Calculated properties

[r²SCAN+rVV10] clean β2(2×4) reconstruction of GaAs(001), reaction Ga(CH3)3(g) → Ga(CH3)2* + CH3* (dissociative adsorption; Ga(CH3)2 goes to the As atom and CH3 to the Ga atom) at a threefold atom at the trench's edge and the dimer atom that it bears (bare Ga and bare As), 2.55 nm² slab cell: product-state bond length of the newly formed Ga–As bond = 2.49 Å, product-state bond length of the newly formed C–Ga bond = 1.96 Å